{"formula": "LaMg2Pd2Sn2", "sg": "R-3m", "xc": "r²SCAN", "lightness in the CIE L*a*b* color space": 70, "a* (CIELAB colour)": -3, "CIELAB b*": 0.00, "colour coordinate C* (CIELAB)": 3}
{"formula": "rock salt LaO", "xc": "r²SCAN", "lightness in the CIE L*a*b* color space": 88, "a* (CIELAB colour)": -13, "CIELAB b*": 39, "colour coordinate C* (CIELAB)": 41}
{"formula": "Mg8AuZn2", "sg": "Immm", "xc": "r²SCAN", "lightness in the CIE L*a*b* color space": 91, "a* (CIELAB colour)": 0.00, "CIELAB b*": 0.00, "colour coordinate C* (CIELAB)": 1}
{"formula": "La2MgPd", "sg": "P4/mmm", "xc": "r²SCAN", "lightness in the CIE L*a*b* color space": 77, "a* (CIELAB colour)": 0.00, "CIELAB b*": -1, "colour coordinate C* (CIELAB)": 1}
{"formula": "Sc4NiCu2Al", "sg": "R-3m", "xc": "r²SCAN", "lightness in the CIE L*a*b* color space": 72, "a* (CIELAB colour)": -1, "CIELAB b*": 0.00, "colour coordinate C* (CIELAB)": 1}
{"formula": "AsTe3", "sg": "Cmmm", "xc": "r2SCAN+rVV10", "lightness in the CIE L*a*b* color space": 98, "a* (CIELAB colour)": 0.00, "CIELAB b*": 1, "colour coordinate C* (CIELAB)": 1}
{"formula": "Ru2AlAs", "sg": "P4/mmm", "xc": "r²SCAN", "lightness in the CIE L*a*b* color space": 77, "a* (CIELAB colour)": 0.00, "CIELAB b*": -5, "colour coordinate C* (CIELAB)": 5}
{"formula": "Zr4PdAu", "sg": "Cmmm", "xc": "r²SCAN", "lightness in the CIE L*a*b* color space": 83, "a* (CIELAB colour)": 2, "CIELAB b*": 3, "colour coordinate C* (CIELAB)": 4}
{"formula": "La2Mg15Zn2", "sg": "R-3m", "xc": "r²SCAN", "lightness in the CIE L*a*b* color space": 87, "a* (CIELAB colour)": 2, "CIELAB b*": 2, "colour coordinate C* (CIELAB)": 3}
{"formula": "MgRh3Zn4", "sg": "P4/mmm", "xc": "r²SCAN", "lightness in the CIE L*a*b* color space": 81, "a* (CIELAB colour)": 0.00, "CIELAB b*": 7, "colour coordinate C* (CIELAB)": 7}
{"formula": "La4Bi2O", "sg": "I4/mmm", "xc": "r2SCAN+rVV10", "lightness in the CIE L*a*b* color space": 66, "a* (CIELAB colour)": 1, "CIELAB b*": 3, "colour coordinate C* (CIELAB)": 3}
{"formula": "Ca3Pt9B2As", "sg": "P-3m1", "xc": "r²SCAN", "lightness in the CIE L*a*b* color space": 82, "a* (CIELAB colour)": -4, "CIELAB b*": 8, "colour coordinate C* (CIELAB)": 9}